First-principles data

1. amorphous fluorinated silicon oxide (SiOF) with 7 at.% fluorine (simulation cell Si36F8O68), reaction Si-O + H2O → Si-OH + H-O of one molecule with one Si-O bond, for one representative 1.62 Å Si–O bond, attacked Si coordinated by 4 O, leaving O by 2 Si, Si–O–Si angle 150°: r2SCAN+rVV10 (remark: this method missed its lab check on reaction energies; the glass is a bond-switching model) energy of reaction from the separated gas molecule and glass, negative when energetically favored 0.29 eV
2. amorphous SiO2 with 4.1 OH per nm², ethanethiol adsorbed, 1.45 nm² cell: ωB97M-V//r2SCAN+rVV10 (remark: not checked against measurements; one patch of a glass that a learned potential made; the slab has a lower form) E_ads of the molecule (negative = bound) -0.79 eV
3. gas-phase EI fragmentation B(O)H + e⁻ → [BO]⁺ + H + 2e⁻: B2GP-PLYP-D3(BJ)//ωB97X-D3(BJ) (remark: not checked against measurements) thermochemical threshold at 0 K 17.77 eV
4. hafnium(III) nitride (HfN) (#225), Ag impurity, chemical potentials bounded by the elemental phases or spontaneous vacancy formation, competing compounds not considered: optB86b-vdW on r2SCAN geometries (remark: not checked against measurements) equilibrium activation energy for diffusion by the interstitial mechanism, relative to its most stable site (Hf-rich limit) 8.34 eV, equilibrium activation energy for diffusion by the interstitial mechanism, relative to its most stable site (N-rich limit) 10.00 eV
5. elemental silicon (Si), zinc–arsenic defect pair (Zn_Si–As_Si), minimum-energy configuration at every charge state: HSE (remark: the spin is unsure) (0/+) defect level above the top of the valence band 0.02 eV, rate of change with pressure of ET − EV for the (+1/0) level -6 meV/GPa, pressure coefficient of the (+1/0) transition level relative to the conduction band, as depth below the CBM -12 meV/GPa
6. polar orthorhombic HfO2 (space group 29) with cation-site Tb at 12.5% and compensating O vacancies on 3.12% of the O sublattice, fully relaxed, single Hf28Tb4O62 SQS: HSE (remark: not checked against measurements) Hill-averaged bulk modulus 200 GPa, polycrystalline shear modulus in the Hill approximation 92 GPa
7. In-Ga-O in the amorphous phase (In:Ga at. ratio 1:1), Ga atom (bonded to 4 O; 3.43 Å from the defect) at interstitial H (charge +1; as a hydroxyl; nearest metals Ga at 2.5 Å, Ga at 2.6 Å, In at 2.7 Å, In at 3.0 Å and In at 3.0 Å): r²SCAN (remark: not checked against measurements; a learned potential made the glass; without the cell's charged background, about 0.2 eV higher per unit of positive charge; with the core hole its sign may differ) Ga 1s BE shift (initial state only) vs. mean Ga BE of the defect-free film -0.20 eV, initial-state Ga 1s core-level binding energy shift relative to the same atom in the defect-free structure 0.08 eV
8. rutile TiO2 (P42/mnm), interstitial H next to interstitial H, charge +1, spin 1/2, about C1 symmetry, nucleus: O with 3 Ti at 1.89 to 2.04 Å and 1 H at 2.01 Å, 2.04 Å from the atom with the most spin: HSE (remark: this charge is never the stable one) ¹⁷O isotropic hyperfine coupling constant 5.85 MHz, ¹⁷O anisotropic HFCC A_aniso (A∥ = A_iso + 2A_aniso) -2.77 MHz, ¹⁷O nuclear quadrupole coupling e²Qq/h -1.20 MHz, EFG asymmetry (Vxx − Vyy)/Vzz 0.58, Voronoi spin population of the atom 0.014 electrons, site-projected net spin of s character (PAW sphere) -0.001 electrons